Formula  Symmetry  System  Theory  Remark  Result
(001)-oriented Ti2MoSi6 surface  C222, No. 21  t_film = 13.0 Å  DFT (PBE)  -  average nearest-neighbor distance 2.561 Å; slab thickness between the outermost nuclei 10.98 Å; shortest interatomic distance d_min 2.540 Å
Sn2PtSSe5  Cm, No. 8  2D sheet, 1-layer-thick film  r2SCAN+D3(BJ)  doubtful  ionization potential 6.34 eV
(110)-oriented RuCoAl2 surface  P4/mmm, No. 123  t_film = 8.2 Å  DFT (PBEsol)  -  mean density of states in a window of roughly ±0.2 eV centred on E_F 0.935 states/eV per atom
(001)-oriented PbBi surface  Fm-3m, No. 225  t_film = 9.6 Å  RPBE  -  work function φ 3.93 eV
(11-20)-oriented AlBNP surface  P3m1, No. 156  t_film = 9.5 Å  r2SCAN meta-GGA  -  surface energy σ 1.38 J/m2
(110)-oriented thortveitite-type lutetium pyrosilicate surface  -  t_film = 10.6 Å  DFT (PBEsol)  -  electron affinity (EA) 2.56 eV
LaCoSi  P4/nmm, No. 129  neutral silicon on the cobalt site (Si_{Co}), 24-atom host supercell  r2SCAN meta-GGA  -  mean density of states in a window of roughly ±0.4 eV centred on E_F 0.519 states/eV per atom; DOS spin polarization near E_F 23.44 %; total magnetic moment per cell 4.554 μ_B; maximum local spin moment 0.758 μ_B
(11-20)-oriented LiPd surface  P-6m2, No. 187  t_film = 6.9 Å  DFT (PBE)  doubtful  mean density of states in a window of roughly ±0.2 eV centred on E_F 0.385 states/eV per atom